First-principles data

[r2SCAN+rVV10 on rescaled rev-vdW-DF2 geometries] O diffusion into the W(110) surface, 1.8 O atoms/nm², from its most stable site on the surface to that 2.15 to 4.3 Å deep: overall activation energy (no ZPE) = 5.66 eV